Compound	System	Theory	Remark	Result
otherwise hydrogen-covered silicon (111) surface	reaction SiHCl3(g) → SiCl3* + H* (dissociative adsorption) at two neighbouring top atoms (bare Si and bare Si), 1.15 nm² slab cell	RPBE//r2SCAN+rVV10	r2SCAN+rVV10 missed its lab check on barriers	activation energy from the adsorbed state 0.25 eV; ΔETS with reactants at infinite separation as reference 0.47 eV; activation energy of the reverse reaction 2.23 eV; overall reaction barrier, maximum energy rise from any state to a subsequent state 0.47 eV
otherwise hydrogen-covered silicon (110) surface	reaction SiCl2(g) → SiCl2* (addition to dangling bonds; the Si atom bridges the two sites) at two bonded surface atoms (bare Ge and bare Ge), 1.25 nm² slab cell	r2SCAN+rVV10	this method missed its lab check on barriers; no saddle was found	forward barrier from the beginning of the reaction path 0.00 eV